Calculated properties

GaAl2P3 in Cc by PBE → hole effective mass (harmonic mean over directions) 0.301 m_0
Hf5SiN8 in #216 by r2SCAN+rVV10 → hole effective mass (harmonic mean over directions) 0.725 m_0